Computed values

| compound | space group | case | theory | remark | result |
|---|---|---|---|---|---|
| orthorhombic Ag$_2$HgSiTe$_2$Se$_2$ | #42 | - | r²SCAN+rVV10 | - | volume 28.2 Å³ per atom |
| orthorhombic SrGa$_2$Se$_4$ | #66 | - | r²SCAN+rVV10 | - | mean phonon frequency (Sr) 99 cm-1; mean phonon frequency (Ga) 179 cm-1; mean phonon frequency (Se) 144 cm-1 |
| rhombohedral LaAgSeS | #166 | electron carriers | HSE06 with spin–orbit coupling | - | Seebeck coefficient at 600 K (doping 1e+18 per cm³) -518 μV/K; Seebeck coefficient at 600 K (doping 1e+19 per cm³) -324 μV/K; Seebeck coefficient at 600 K (doping 1e+20 per cm³) -159 μV/K; Seebeck coefficient at 600 K (doping 1e+21 per cm³) -80 μV/K |
| orthorhombic BaSrCuS$_3$ | #63 | - | r²SCAN+rVV10 | has imaginary modes | most imaginary phonon frequency -39 cm-1; highest phonon frequency 279 cm-1 |
| matlockite-type PbIF | - | - | r²SCAN+rVV10 and r²SCAN | - | electron Frohlich coupling 2.51; electron polaron binding 55 meV; electron polaron mass 0.62 m_e; hole Frohlich coupling 3.67; hole polaron binding 82 meV; hole polaron mass 1.9 m_e |
| monoclinic ZnNiP$_2$O$_7$ | #14 | - | r²SCAN+U | without LO-TO splitting | highest zone-center phonon frequency 1229 cm⁻¹ |
| monoclinic LaAgSnTe$_3$ | #11 | p-type conduction | HSE06 with spin–orbit coupling | - | Seebeck coefficient at 900 K (doping 1e+18 per cm³) 539 μV/K; Seebeck coefficient at 900 K (doping 1e+19 per cm³) 350 μV/K; Seebeck coefficient at 900 K (doping 1e+20 per cm³) 173 μV/K; Seebeck coefficient at 900 K (doping 1e+21 per cm³) 65 μV/K |
| CuRhSnSe4 | Imma | at 600 K | r²SCAN | - | frequency below which heat is carried (50%) 33 cm-1; frequency below which heat is carried (90%) 76 cm-1 |
| isokite (CaMg(PO$_4$)F) | - | electron carriers | HSE06 with spin–orbit coupling | - | highest power factor over relaxation time (300 K) 2.9 ×10¹⁰ W/(m K² s); highest power factor over relaxation time (600 K) 8.3 ×10¹⁰ W/(m K² s); highest power factor over relaxation time (900 K) 15 ×10¹⁰ W/(m K² s) |
| Ba3MgSi2O8 | P-3 | at 300 K | r²SCAN | - | lattice thermal conductivity within one 100 nm grain (a) 0.97 W/(m K); lattice thermal conductivity within one 100 nm grain (b) 0.97 W/(m K); lattice thermal conductivity within one 100 nm grain (c) 1.1 W/(m K) |
| AlB2-type ZrB2 | P6/mmm | - | r²SCAN | - | plasma energy 4.5 eV; root mean square Fermi speed 0.95 ×10⁶ m/s; states of both spins at Fermi level 0.09 per eV per atom; electron phonon coupling lambda 0.13; transport electron phonon coupling 0.13; phonon energy below which half of the transport coupling lies 35 meV |
| CuAu-I Ga$_{0.5}$Al$_{0.5}$As | - | - | r²SCAN | signs depend on the cell's orientation | ions' part of the Pockels coefficient (r13) -0.69 pm/V; ions' part of the Pockels coefficient (r51) -0.75 pm/V |